DFT results

r²SCAN run on Sr3PbO4 (space group Pm-3m) finished: net magnetic moment μ = 0.00 Bohr magnetons per atom
rev-vdW-DF2 run on Y2NBrF (space group P-3m1, #164) finished: net magnetic moment μ = 0.00 Bohr magnetons per atom